DFT results

We ran mBEEF on a neutral In-site vacancy (V$_{In}$) (site 1 of 2) in ScIn$_2$AlN$_4$ (P2/m, no. 10) (32-atom cell, from the pure elements) (remark: doubtful: it includes the strain energy of another functional's geometry) and found that its formation energy is 3.06 eV.
We ran PET-OMAD-S (machine-learned potential) on a neutral In vacancy in Ti5In (P-62m) (36-atom cell, In-rich) and found that its formation energy is 2.93 eV.
When a neutral native B interstitial (B$_{i}$) in ZrCrB (P4/nmm, no. 129) (24-atom cell, from the pure elements) is calculated with DFT (PBEsol), the formation energy is 1.23 eV.
When a neutral Mo-site vacancy (V$_{Mo}$) (next to 1 C and 2 N) in Ti$_5$Mo$_3$C$_2$N$_2$ (C2, no. 5) (36-atom cell, from the pure elements) is calculated with DFT-LDA (remark: doubtful: it includes the strain energy of another functional's geometry), the formation energy is 3.10 eV.
We ran DFT (PBEsol) on a neutral N-site vacancy (V$_{N}$) (site 3 of 4) in TaMo$_4$CN$_4$ (P3m1, no. 156) (40-atom cell, from the pure elements) and found that its formation energy is 1.43 eV.
We ran MACE-MPA-0 (machine-learned potential) on a neutral Pd-site vacancy (V$_{Pd}$) in Hf$_3$Pd$_4$Ge$_2$Si$_2$ (C2/m, no. 12) (33-atom cell, from the pure elements) and found that its formation energy is 1.58 eV.
We ran r2SCAN meta-GGA on a neutral Ca-site vacancy (V$_{Ca}$) in Ca$_2$Ga$_5$Al$_3$ (P$\bar{4}$m2, no. 115) (30-atom cell, from the pure elements) and found that its formation energy is 2.37 eV.
We ran PBEsol+D3(BJ) on a neutral native S interstitial (S$_{i}$) in In$_2$S$_5$ (Cc, no. 9) (28-atom cell, In-rich) (remark: doubtful: it includes the strain energy of another functional's geometry) and found that its formation energy is 1.43 eV.
When a neutral Ge antisite on the B site (Ge$_{B}$) in Cr$_5$B$_2$Ge (I4/mcm, no. 140) (32-atom cell, from the pure elements) is calculated with r²SCAN+rVV10, the formation energy is 2.97 eV.
We ran HSE06 hybrid DFT on a neutral Pt antisite on the Cu site (Pt$_{Cu}$) in Mg$_4$PtCu (I422, no. 97) (48-atom cell, from the pure elements) (remark: doubtful: it includes the strain energy of another functional's geometry) and found that its formation energy is -1.92 eV.
We ran WC on a neutral Zn-site vacancy (V$_{Zn}$) in Ti$_2$RuZn (P4/mmm, no. 123) (32-atom cell, from the pure elements) (remark: doubtful: it includes the strain energy of another functional's geometry) and found that its formation energy is 2.09 eV.
We ran DFT-LDA on a neutral Ge-site vacancy (V$_{Ge}$) (site 3 of 4) in Sn$_7$Ge$_4$Si (P3m1, no. 156) (36-atom cell, from the pure elements) and found that its formation energy is 1.80 eV.